Calculated properties

Crystal	Space group	Case	Functional	Remark	Result
Sr2Sb2Te	-	slab cut parallel to the (101) plane, approximately 12 Å thick, indexed in the ordered unit cell, with Bi on the outermost Sb sites	HSEsol+SOC	-	calculated band gap 0.37 eV
Pt3Bi4Te2	P31m, #157	-	hybrid DFT (HSE06)	-	density of states within about 0.4 eV of the Fermi level 0.363 states/eV per atom
InGaNAs	R3m, #160	(11-20) slab, 3.7 Å thick	DFT (LDA)	-	calculated smallest direct gap 1.452 eV
BeTe (beryllium telluride)	R-3m, #166	Bi dopant on a Te site, 1-in-26 replacement	TM	doubtful: it includes the strain energy of another functional's geometry	substitution energy 1.93 eV
Bi2Sb2Se3Te3	C2/m, #12	neutral antisite Bi on the Se sublattice (6-fold site), 30-atom cell, μi = μi(pure element)	rMS-RPBEl	doubtful: it includes the strain energy of another functional's geometry	formation energy 1.46 eV
Cd2HgZnTe4	P1, #1	-	hybrid DFT (HSE06)	-	calculated band gap 1.14 eV
AsTe2	-	slab cut parallel to the (0001) plane, thickness of about 11 Å, with substitution of the outermost Te by S	DFT-PBEsol	doubtful	density of states within about 0.2 eV of the Fermi level 0.425 states/eV per atom
Cu3AgCd2Si2Te8	C2, #5	-	PET-OMat-S (machine-learned potential)	-	volume 29.6 Å³/atom
Rh4Pt5Zn	P4/mmm, #123	(110) slab, 7.7 Å thick	DFT (r2SCAN)	-	mean distance to the nearest neighbour 2.662 Å; distance between the film's outermost nuclei 6.175 Å; shortest distance between two atoms 2.592 Å
Zr3CrAl2C2	P3m1, #156	Fe dopant on a Cr site, 1-in-4 replacement	DFT-PBEsol	-	substitution energy 0.08 eV
Ag3Te2	P-421m	(001) surface, 10.2 Å film	hybrid DFT (HSE06)	-	work function 5.37 eV
Al5InP2As3Sb	Pmm2, #25	-	DFT-PBEsol	-	formation energy -0.35 eV/atom
Mo2SSe2Te	Pmn21, #31	neutral Te vacancy, 24-atom cell, μi = μi(pure element)	r2SCAN+rVV10	-	formation energy 2.24 eV
La8Ir3Te4Se	R-3m, #166	neutral Ir vacancy, 32-atom cell, μi = μi(pure element)	PET-OMAD-S (machine-learned potential)	-	formation energy 1.35 eV
TiMo2	I4/mmm, #139	(110) slab, 8.8 Å thick	DFT (LDA)	doubtful: it includes the strain energy of another functional's geometry	surface energy 2.90 J/m2
NbMoCo5Pt	P1, #1	-	DFT-PBEsol	-	density of states within about 0.4 eV of the Fermi level 0.848 states/eV per atom; spin polarisation near the Fermi level -8.79 %; largest spin moment on one atom 0.530 μB
PdNb2Se6	C2/m, #12	neutral Se vacancy (site 3 of 3), 27-atom simulation cell	r2SCAN+rVV10	-	mean outward shift of the defect site's first shell of neighbours 0.154 Å; largest shift of a host atom 0.269 Å
In4GaAs2Sb3	I-4m2, #119	-	AM05	doubtful: it includes the strain energy of another functional's geometry	formation energy -0.14 eV/atom
GeBi2Se4	R3m, #160	two-dimensional crystal, 1 ML	r2SCAN+rVV10	doubtful	electron affinity 4.76 eV
Hg4SSe2Te	Pmm2	I substituting for Se, 1 in 8	WC	doubtful: it includes the strain energy of another functional's geometry	substitution energy 0.09 eV
Ga4NP3	P3m1, #156	neutral antisite P on the Ga sublattice (site 2 of 4), 32-atom simulation cell	DFT (r2SCAN)	-	largest shift of a host atom 0.563 Å
Pt2AgCu4	R3m, #160	-	hybrid DFT (HSE06)	-	calculated band gap 0.00 eV
MgCN2 (magnesium cyanamide)	I-42d, #122	(110) slab, 12.6 Å thick	hybrid DFT (HSE06)	doubtful: the cells may differ in a second way, such as a distortion that only some of them made, so their differences needn't come from the stated change	ionization potential 7.18 eV
Cu2ZnGeS2Te2	Fmm2, #42	-	r2SCAN-L	-	volume 22.8 Å³/atom